Simulation summary

crystal & symmetry & measured & theory & result \\
\hline
Na4CuO3 & #9 & - & r2SCAN+U & D_calc 2.93 g/cc; formation energy with respect to competing phases 29 meV atom⁻¹ \\
Sc3AsTe2 & #166 & - & vdW-DF3-opt2 & D_calc 5.54 g/cc; formation energy with respect to competing phases 3 meV atom⁻¹; total density of states (TDOS) at EF 0.77 per eV per atom \\
CsCrN2 & Fd-3m & - & r²SCAN & D_calc 5.14 g/cc; formation energy with respect to competing phases -46 meV atom⁻¹; energy of cohesion 4.00 eV per atom; total density of states (TDOS) at EF 0.25 per eV per atom \\
DyTiSbO6 & #149 & - & HSE & D_calc 6.35 g/cc; formation energy with respect to competing phases 18 meV atom⁻¹ \\
GaGeSbO6 & #102 & - & r2SCAN+U & D_calc 6.49 g/cc; formation energy with respect to competing phases -2 meV atom⁻¹ \\
hcp Mg & - & density 1.74 g/cm³ (hex), cohesive energy 1.53 eV per atom & r²SCAN & D_calc 1.79 g/cc; formation energy with respect to competing phases -1 meV atom⁻¹; energy of cohesion 1.71 eV per atom; total density of states (TDOS) at EF 0.37 per eV per atom \\
NaLiTe & Pnma & - & vdW-DF-cx & D_calc 3.55 g/cc; formation energy with respect to competing phases -32 meV atom⁻¹ \\
Pd4Zn3 & #148 & - & r²SCAN & D_calc 10.44 g/cc; formation energy with respect to competing phases 13 meV atom⁻¹; energy of cohesion 3.50 eV per atom; total density of states (TDOS) at EF 0.39 per eV per atom \\
Fe2V4O13 & #14 & Fe2V4O13 (phase not stated): density 3.12 g/cm³ (crystalline phase) & r2SCAN+U & D_calc 3.10 g/cc; formation energy with respect to competing phases -15 meV atom⁻¹ \\
La3BiO & #221 & - & r2SCAN+rVV10 & D_calc 8.29 g/cc; formation energy with respect to competing phases 99 meV atom⁻¹; energy of cohesion 5.33 eV per atom; total density of states (TDOS) at EF 1.01 per eV per atom \\
CdAl4O7 & #15 & - & r²SCAN & D_calc 3.78 g/cc; formation energy with respect to competing phases 20 meV atom⁻¹; energy of cohesion 5.89 eV per atom \\
TaNb5C4 & C2/m & - & r²SCAN & D_calc 8.83 g/cc; formation energy with respect to competing phases 56 meV atom⁻¹; energy of cohesion 7.67 eV per atom; total density of states (TDOS) at EF 0.28 per eV per atom \\
Na8Si7O18 & #167 & - & r²SCAN & D_calc 3.03 g/cc; formation energy with respect to competing phases 30 meV atom⁻¹; energy of cohesion 5.47 eV per atom \\
Rh4ZnSi2 & C2/m & - & r²SCAN & D_calc 9.14 g/cc; formation energy with respect to competing phases 202 meV atom⁻¹; energy of cohesion 5.22 eV per atom; total density of states (TDOS) at EF 0.37 per eV per atom \\
MgAl2Ge2O8 & P-1 & - & r2SCAN+rVV10 & D_calc 3.55 g/cc; formation energy with respect to competing phases 92 meV atom⁻¹; energy of cohesion 5.66 eV per atom \\
Co3Ga & #194 & - & r²SCAN & D_calc 8.99 g/cc; formation energy with respect to competing phases 82 meV atom⁻¹; energy of cohesion 4.27 eV per atom; total density of states (TDOS) at EF 1.18 per eV per atom \\
Mn5Co3 & #65 & - & r²SCAN & D_calc 7.66 g/cc; formation energy with respect to competing phases 53 meV atom⁻¹; energy of cohesion 3.95 eV per atom; total density of states (TDOS) at EF 0.25 per eV per atom \\
ZnAlSbTe & #31 & - & r²SCAN & D_calc 4.89 g/cc; formation energy with respect to competing phases 9 meV atom⁻¹; energy of cohesion 2.88 eV per atom \\
TiAuGa2 & P4/mmm & - & r²SCAN & D_calc 10.04 g/cc; formation energy with respect to competing phases -3 meV atom⁻¹; energy of cohesion 3.86 eV per atom; total density of states (TDOS) at EF 0.46 per eV per atom \\
Mg2Ga2Se5 & P-3m1 & - & rev-vdW-DF2 & D_calc 4.54 g/cc; formation energy with respect to competing phases 9 meV atom⁻¹ \\
Ce3Cu4Ge4 & #71 & - & r²SCAN & D_calc 7.72 g/cc; formation energy with respect to competing phases 24 meV atom⁻¹; energy of cohesion 4.52 eV per atom; total density of states (TDOS) at EF 0.65 per eV per atom \\
Ac4P3Se & #65 & - & r²SCAN & D_calc 7.15 g/cc; formation energy with respect to competing phases -1 meV atom⁻¹; energy of cohesion 5.27 eV per atom; total density of states (TDOS) at EF 0.24 per eV per atom \\
Sn2S & #63 & - & optB86b-vdW & D_calc 4.96 g/cc; formation energy with respect to competing phases 258 meV atom⁻¹; total density of states (TDOS) at EF 0.31 per eV per atom \\
Mn4FeAl5 & #12 & - & r²SCAN & D_calc 4.98 g/cc; formation energy with respect to competing phases 4 meV atom⁻¹; energy of cohesion 3.86 eV per atom; total density of states (TDOS) at EF 0.47 per eV per atom \\
Ca3IrSi3 & #63 & - & r²SCAN & D_calc 4.52 g/cc; formation energy with respect to competing phases 50 meV atom⁻¹; energy of cohesion 4.61 eV per atom; total density of states (TDOS) at EF 0.43 per eV per atom \\
CuNi2SeO6 & #1 & - & r2SCAN+U & D_calc 6.01 g/cc; formation energy with respect to competing phases 90 meV atom⁻¹ \\
AgCdAlTe3 & I-42d & - & r²SCAN & D_calc 5.43 g/cc; formation energy with respect to competing phases 6 meV atom⁻¹; energy of cohesion 2.86 eV per atom \\
Li3Sr3Zn & #44 & - & r²SCAN & D_calc 2.38 g/cc; formation energy with respect to competing phases 37 meV atom⁻¹; total density of states (TDOS) at EF 0.71 per eV per atom \\
Na4Fe(As3O9)2·4H2O & #2 & - & r2SCAN+U & D_calc 3.26 g/cc; formation energy with respect to competing phases 34 meV atom⁻¹ \\
Fe2AlO4 spinel & Fd-3m & - & r2SCAN+U & D_calc 4.72 g/cc; formation energy with respect to competing phases 63 meV atom⁻¹ \\
Sr8Ga8O19 & #8 & - & r²SCAN & D_calc 5.46 g/cc; formation energy with respect to competing phases 50 meV atom⁻¹; energy of cohesion 5.11 eV per atom \\
BaSnF6 & #148 & - & rev-vdW-DF2 & D_calc 5.20 g/cc; formation energy with respect to competing phases -101 meV atom⁻¹ \\